Simulation summary

crystal, symmetry, case, method, mean atomic volume [Å³/atom]
Ba2O6PaY, Fm-3m, under 10 GPa, r2SCAN meta-GGA, 15.9